DFT results

r2SCAN+rVV10 gives Te53Sb38Ga9 glass (remark: a learned potential made the glass) a dens. of 5.765 g cm⁻³, a Young's modulus of 22.6 GPa, a mean coordination number of 2.76, a mean nearest-neighbour bond distance of 2.826 Å and a per-atom formation energy of -0.0523 eV/atom.

r2SCAN with HSE06's shift predicts that HfO2-SiO2 glass (39 mol% SiO2, balance HfO2) (remark: a learned potential made the glass) has a theoretical Tauc gap energy E_T of 5.91 eV and a n (λ = 633 nm) of 1.873.

r²SCAN gives Se46Te29Ge20Sb5 glass (remark: a learned potential made the glass) an ε_s of 14.2.

r²SCAN predicts that B30C35Si35 glass (mass density 2.308 g cm⁻³) (remark: a learned potential made the glass) has an ε_s of 14.0.

r2SCAN+rVV10 predicts that amorphous In20Ge15As12Te53 (remark: a learned potential made the glass) has a dens. of 5.538 g cm⁻³, a Young's modulus of 25.2 GPa, a mean coordination number of 3.04, a mean nearest-neighbour bond distance of 2.756 Å and a per-atom formation energy of -0.113 eV/atom.

HSE06 predicts that amorphous Al35La31Ta20Si14 oxide (remark: a learned potential made the glass) has a theoretical E_g (with band tails) of 5.34 eV.

r²SCAN gives amorphous Zn51Ge30W19 oxide (remark: a learned potential made the glass) an ε_s of 11.2.

r2SCAN+rVV10 gives SiO2-K2O-P2O5 glass (molar ratio 66.7:18.7:14.7) (remark: a learned potential made the glass) a dens. of 2.287 g cm⁻³, a Young's modulus of 34.9 GPa, a mean number of nearest neighbours around a cation of 4.84, a mean nearest-neighbour bond distance of 2.108 Å and a per-atom formation energy of -2.71 eV/atom.

r²SCAN predicts that La2O3-PbO-HfO2-Bi2O3 glass (molar ratio 36.8:27.9:25:10.3) (remark: a learned potential made the glass) has an ε_s of 23.6.

r2SCAN+rVV10 predicts that amorphous Si50Al29Y21 oxide (remark: a learned potential made the glass) has a dens. of 3.245 g cm⁻³, a Young's modulus of 95.2 GPa, a mean number of nearest neighbours around a cation of 4.68, a mean nearest-neighbour bond distance of 1.879 Å and a per-atom formation energy of -3.22 eV/atom.

r²SCAN gives amorphous La39Ta32Ti18Hf11 oxide (remark: a learned potential made the glass) an ε_s of 22.0.

a learned potential gives Se36.8Te27.7As24Si11.5 glass a dens. of 4.337 g cm⁻³, an atom density of 30.50 atoms/nm³ and a mean coordination number of 2.499.